We ran DFT-r2SCAN on the (01-12) facet of Ca3YNi8 [R3m, rhombohedral] and found that its surface energy γ is 1.31 J/m². When Co21Al2B6 [Fm-3m, cubic] is calculated with DFT-r2SCAN, the atomic volume is 9.7 A^3/atom. We ran r2SCAN+rVV10 on NaPF6 [Fm-3m, cubic] and found that its bulk elastic modulus is 30 GPa. When Ni4Zn [I4/m] is calculated with PBEsol+DMFT at 600 K with a fixed double counting, paramagnetic, the paramagnetic DMFT band gap is 0.0 eV, the m*/m_band (DMFT) is 1.87, the Sommerfeld constant per formula unit calculated within DMFT is 52.5 mJ/(mol K²), the largest equal-time local moment along one axis in DMFT is 1.00 μ_B and the largest long-lived local moment along one axis in paramagnetic DMFT is 0.21 μ_B.